Simulation summary

one Ti atom adsorbed on the Au(111) slab with an applied equibiaxial tensile strain of 3% was studied in r2SCAN+rVV10 (remark: the adatom is metastable, as it's lower once it enters or rearranges the surface; functionals disagree on its spin), where its energy change on exchange with a surface atom equals -1.133 eV. Within PBEsol, a single W atom adsorbed on Hf(0001) (remark: functionals disagree on its spin) is found to have an energy change on exchange with a surface atom of -1.604 eV. a single In atom adsorbed on Cu(110) was studied in r2SCAN+rVV10, where its energy change on exchange with a surface atom equals 0.172 eV. Within r2SCAN+rVV10, a single Ge adatom on Ag(100) is found to have an energy change on exchange with a surface atom of 0.373 eV. a single Sn atom adsorbed on Mo(100) was studied in PBEsol, where its energy change on exchange with a surface atom equals 0.562 eV. a single Sn adatom on Ta(100) was studied in r2SCAN+rVV10, where its energy change on exchange with a surface atom equals 2.046 eV. one W atom adsorbed on the Ti(0001) slab with an applied equibiaxial tensile strain of 3% was studied in PBEsol (remark: functionals disagree on its spin), where its energy change on exchange with a surface atom equals -1.399 eV.